Task: estimate the PET-OMAD-S (machine-learned potential) result for the (11-20) surface of In2Ga2P3As (P3m1) (6.0 Å film).
Answer: surface energy γ 0.61 J/m²

Task: estimate the HSE06+D3(BJ) result for niobium at the molybdenum position (Nb_Mo) in orthorhombic TaWMo2Se8 (No. 44) (1 in 4) (remark: doubtful: it includes the strain energy of another functional's geometry).
Answer: substitutional energy -0.65 eV

Task: estimate the SOGGA result for a neutral zinc vacancy (V_Zn) in tetragonal SrZn2InGa (No. 107) (25-atom cell, from the pure elements) (remark: doubtful: it includes the strain energy of another functional's geometry).
Answer: formation energy 0.98 eV

Q: What does HSE12 give for the (110) surface plane of cubic Ba2PoMnO6 (No. 225) (11.6 Å film) (remark: not the ground state)?
A: The net spin moment is 0.30 Bohr magnetons per atom.

Q: What does r2SCANh give for a neutral Ca-on-Zn antisite in BaCa2ZnSe4 (Cmcm) (32-atom cell)?
A: The calculated largest spacing between adjacent energy levels near the Fermi level is 2.828 eV and the calculated occupied-unoccupied gap is 2.828 eV.

Q: What does LDA give for Pd10CdGaAs2 (Pmmm) (remark: doubtful: the average over energy may be far from the value at the Fermi level itself, and can even change the other way)?
A: The near-Fermi-level density of states (DOS, window half-width ≈ 0.4 eV) is 0.325 states/eV per atom.

Q: What does r2SCAN+D3(BJ) give for orthorhombic HgS (No. 62)?
A: The bulk modulus K is 25 GPa.
In experiments on HgS (phase not stated), the bulk modulus is 68.6 GPa.

Q: What does PBEsol give for hexagonal La3PdGa3Ge2 (No. 189)?
A: The near-Fermi-level density of states (DOS, window half-width ≈ 0.2 eV) is 0.414 states/eV per atom.